Computed values

compound, symmetry, case, method, electron affinity χ [eV]
(10-10) Ba3MgRu2O9 surface, "P6_3/mmc, hexagonal", "terminated by Ba2O2 (out of Ba2Ru2O2) over 2 O, 2 Ru (out of Ba2Ru2O2) and 4 O, from the bulk band edges", DFT-HSE06, 1.67
La2TeF4, R-3m, "(0001) surface, ending in F over F and La, from the bulk band edges", DFT-r2SCAN, 1.64
(001) ordered Hg0.5Zn0.5S surface, "P-4m2, tetragonal", "terminated by a half-occupied layer of Hg over S, from the bulk band edges", DFT-HSE06, 4.40
CaZr4(PO4)6, R-3, "(01-12) surface, ending in P over O, from the bulk band edges", DFT-HSE06, 3.48